Computed values

formula & space group & case & theory & result \\
\hline
Zr3VMo2Ge4 & Amm2 & - & TM & volume 16.8 Å³ per atom \\
wurtzite-stannite Cu$_{2}$HgSiS$_{4}$ & - & $\mathrm{C_{S}}$ (site 3 of 3), doped with 12.5% carbon & RS-DDH+SOC & computed widest gap near the Fermi level 0.926 eV; computed gap between filled and empty levels 0.926 eV \\
SrHN & I4mm & (110) surface, 15.9 Å film & r2SCAN & surface energy 0.28 J/m² \\
C15 TiCr$_{2}$ & - & - & PBEsol+DMFT & largest lasting moment of a d shell in the paramagnet 0.115 μB; largest instantaneous moment of a d shell 1.985 μB \\